According to DFT-r2SCAN, Zr₆RuSn₂ [P6̄2m] has a net spin moment of 0.00 μB per atom.
According to DFT-r2SCAN, Sc₄Hf₂C₅ [C2/m] has a net spin moment of 0.00 μB per atom.
According to DFT (LDA), La₂TbAu₂As₄ [C2/m] (remark: 4f moments left out) has a net spin moment of 0.00 μB per atom.
At the DFT-r2SCAN level, Ba₂RhO₄ [I4/mmm] (remark: the magnetic order is undecided) shows a net spin moment of 0.16 μB per atom.
At the r2SCAN+rVV10 level, Cs₂Cu₂TiGeO₆ [Cm] shows a net spin moment of 0.00 μB per atom.
According to r2SCAN+rVV10, CsAl₆O₂N₅ [I4̄2m] has a net spin moment of 0.00 μB per atom.
According to r2SCAN+rVV10, Bi2O2(SO4) [C2/c] has a net spin moment of 0.00 μB per atom.
At the r2SCAN+rVV10 level, germanium selenide (GeSe) [P6₃mc] shows a net spin moment of 0.00 μB per atom.
According to DFT-PBEsol, Nb6O [C2/m] has a net spin moment of 0.00 μB per atom.
According to DFT-r2SCAN, Zr7Ni4As8 [Pm] has a net spin moment of 0.00 μB per atom.
At the r2SCAN+rVV10 level, NiPt₂ [P3̄m1] shows a net spin moment of 0.00 μB per atom.
At the DFT-r2SCAN level, Ca4V2O9 [P21/c] shows a net spin moment of 0.00 μB per atom.
At the r2SCAN+rVV10 level, LiTaB₃ [R3̄m] shows a net spin moment of 0.00 μB per atom.
At the DFT-r2SCAN level, PtZn₃ [Pm3̄n] shows a net spin moment of 0.00 μB per atom.
According to OFR2, MgHf2TiN4 [P4/mmm] has a net spin moment of 0.00 μB per atom.
At the DFT-r2SCAN level, V₂FePd₃ [P4/mmm] shows a net spin moment of 0.00 μB per atom.
At the r2SCAN+U level, AgAuV₂Mo₂O₁₂ [P2/c] shows a net spin moment of 0.00 μB per atom.
According to DFT-r2SCAN, thallium metavanadate (TlVO₃) [Pnma] has a net spin moment of 0.00 μB per atom.
At the DFT-r2SCAN level, Hf2Nb3Si4 [Pnma] shows a net spin moment of 0.00 μB per atom.
At the DFT-HSE06 level, Sr₁₆PdTi₁₅O₄₈ [Fm3̄m] shows a net spin moment of 0.00 μB per atom.
At the DFT-r2SCAN level, BiCu₆O₈ [R3̄] shows a net spin moment of 0.00 μB per atom.
At the DFT-r2SCAN level, Cs2Li2Ge4Ta2O15 [R32] shows a net spin moment of 0.00 μB per atom.
According to DFT-r2SCAN, Al₂(NH)(NH₂)N [P2₁] has a net spin moment of 0.00 μB per atom.
At the r2SCAN+rVV10 level, Lu4C3 [I-43d] shows a net spin moment of 0.00 μB per atom.
At the DFT-r2SCAN level, NbRuSi₂ [Pnnm] shows a net spin moment of 0.00 μB per atom.
According to DFT-r2SCAN, Ti₃Si₂ [P4/mbm] has a net spin moment of 0.00 μB per atom.
At the DFT-r2SCAN level, Ce₂₀BiO₄₂ [P3̄] (remark: the magnetic order is undecided) shows a net spin moment of 0.02 μB per atom.
At the DFT-r2SCAN level, Y₃AlThGe₃O₁₄ [R3̄m] shows a net spin moment of 0.00 μB per atom.
According to DFT-r2SCAN, face-centered cubic hafnium has a net spin moment of 0.00 μB per atom.
At the DFT-r2SCAN level, Hf₃Sn₇O₂₀ [P2/m] shows a net spin moment of 0.00 μB per atom.
According to DFT-PBEsol, Zr₇RhInSn [P4/mmm] has a net spin moment of 0.00 μB per atom.
According to DFT-r2SCAN, K₂Hf₃Pd₉P₇ [P6̄] has a net spin moment of 0.00 μB per atom.